First-principles data

compound	space group	system	method	remark	result
FeMoNiRh	I-4m2	(100) slab, d_slab = 3.6 Å	PBEsol	-	work function 4.80 eV
CaAg2GaS4	I-42m	(100) surface, 6.8 Å film	HISS	doubtful: it includes the strain energy of another functional's geometry	surface energy 0.38 J/m2
CrIr₂Pd	R-3m	-	PET-OMat-S (machine-learned potential)	-	volume 14.1 Å³/atom
CrNb	Pm-3m	point defect Cr_Nb⁰, supercell of 32 atoms	r2SCAN-L	-	density of states within about 0.4 eV of the Fermi level 1.048 states/eV per atom